DFT results

RPBE gives As on Ge's site next to S on Ge's site in diamond-cubic Ge (space group Fd-3m) (at the measured lattice, charge +1, C3v symmetry, local vibrational mode: the only one, 2-fold degenerate) a harmonic frequency calculated in the 64-atom host supercell with one k-point of 301 cm-1.
rev-vdW-DF2 predicts that the band of the twist of NH2 bonded to Hf and Si (mixed with the rock of NH2 bonded to Hf and Si; the lower in wavenumber of 2 such; one mode per cell) at the reacting site before the step N-H* + N-Hf(NH2)3* → (N)2Hf(NH2)2* + NH3 (earlier: HfCl4 binds at N-H and loses Cl as HCl, then NH3 replaces the grafted group's Cl with NH2, releasing HCl (three times)) on β-Si3N4(0001) with surface densities of 6.0 nm⁻² for NH2 and 6.0 nm⁻² for NH (cell area 1.5 nm²) (remark: such values missed their lab check in r2SCAN+rVV10) has a harm. freq. of 887 cm-1.
rev-vdW-DF2 predicts that the band of the symmetric Sn-C stretch of CH3 bonded to Sn (one mode per cell) at the reacting site after the step O-SnMe3* + H2O → O-SnMe2(OH)* + CH4 (earlier: SnMe4 binds at O-H and loses Me as CH4) on amorphous InGaZnO4 with 6.9 OH per nm² (1.2 nm² cell) (remark: such values missed their lab check in r2SCAN+rVV10; one small patch, and a learned potential made the glass; the product may have lower forms) has a harm. freq. of 490 cm-1.
DFT (PBEsol) predicts that the band of the Ta-Cl stretch of Cl bonded to Ta (one mode per cell) at the reacting site after the step TaCl5 → TaCl4* + Cl* on clean Ru(0001) (cell area 1.0 nm²) (remark: such values missed their lab check in r2SCAN+rVV10; the product may have lower forms) has a harm. freq. of 369 cm-1.
r²SCAN+rVV10 predicts that the band of the wag of CH2 bonded to C and N (mixed with the umbrella of CH3 bonded to C; 2 modes per cell) at the reacting site after the step O-H* + SiMe3(NEt2) → O-SiMe2(NEt2)* + CH4 on a-SiO2 terminated by OH at an areal density of 4.1 nm⁻² (cell area 1.5 nm²) (remark: such values missed their lab check in r2SCAN+rVV10; one small patch, and a learned potential made the glass; the product may have lower forms) has an intensity-weighted mean harmonic frequency of 1399 cm-1.
r²SCAN+rVV10 gives a loss peak (mostly the umbrella of CH3 bonded to Si) in the infrared difference spectrum (after less before, reacting groups only, field normal to the surface, 20 cm-1 line width) of the step Cl* + SiMe3* → SiMe3Cl (earlier: SiMe3Cl dissociates at its bond to Cl) on bare Mo(110) (1.1 nm² cell) (remark: such values missed their lab check in r2SCAN+rVV10; the product may have lower forms) a harm. freq. of 1240 cm-1.
RPBE at r²SCAN's lattice predicts that the silicon–nitrogen complex (Si_C–N_i) in 4H-SiC (space group P63mc, #186) (4H polytype, charge +1, C1 symmetry, local vibrational mode: the 2nd highest of 5, in a phonon gap) (remark: its lab check passed, but had no case like this) has a harm. freq. of 698 cm-1.
r²SCAN+rVV10 predicts that the band of the bend of SiH bonded to three Ge (2 modes per cell) at the reacting site before the step Si-H* + Hf(NEtMe)4 → Si-Hf(NEtMe)3* + HNEtMe on Si0.5Ge0.5(100)-(2×1), with one H on each dimer atom (1.2 nm² cell) (remark: one random arrangement of the alloy) has an intensity-weighted mean harmonic frequency of 610 cm-1 and a ν̃_harm with H replaced by ²H of 454 cm-1.
PBEsol at r²SCAN's lattice gives Sc on Hf's site next to Si on Hf's site in HfZrO4 (space group Pc) (polar orthorhombic phase, Hf and Zr in alternate (001) planes, charge -1, C1 symmetry, local vibrational mode: the highest of 3, mainly a stretch of O-Si) (remark: its lab check passed, but had no case like this; the structure may be metastable in r2SCAN) a harm. freq. of 839 cm-1.
HSE06 hybrid DFT gives the vacancy–hydrogen complex (V_W–H_i) in 2H-WS2 (2H polytype, at the measured lattice, charge -2, Cs symmetry, local vibrational mode: the 3rd highest of 3, a bend or wag of H across its bond to S) a harm. freq. of 699 cm-1.
PBEsol at r²SCAN's lattice gives the fluorine–silicon complex (F_O–Si_Hf) in HfO2 (space group Pca21, #29) (charge +1, at a 3-fold site of O, C1 symmetry, local vibrational mode: the 2nd highest of 3, mainly a stretch of O-Si) (remark: its lab check passed, but had no case like this) a harm. freq. of 896 cm-1.
DFT (PBEsol) gives the band of the symmetric Si-C stretch of CH3 bonded to Si (one mode per cell) at the reacting site after the step SiMe3(NMe2) → SiMe3* + NMe2* on clean Al(111) (cell area 1.1 nm²) (remark: such values missed their lab check in r2SCAN+rVV10; the product may have lower forms) a harm. freq. of 601 cm-1.